DFT results

We ran DD-r2SCANH with spin-orbit coupling on N2 O1 Zr2 [C2/m, No. 12] and found that its bandgap difference (lowest direct − fundamental, DD-r2SCANH) is 0.26 eV.
We ran DD-r2SCANH with spin-orbit coupling on O5 Sr1 Ti2 [C2, No. 5] and found that its bandgap difference (lowest direct − fundamental, DD-r2SCANH) is 0.63 eV.
When stibnite (Sb₂S₃) is calculated with DD-r2SCANH with spin-orbit coupling, the bandgap difference (lowest direct − fundamental, DD-r2SCANH) is 0.09 eV.
When wurtzite-stannite Cu₂CdGeSe₄ is calculated with DD-r2SCANH with spin-orbit coupling, the bandgap difference (lowest direct − fundamental, DD-r2SCANH) is 0.00 eV.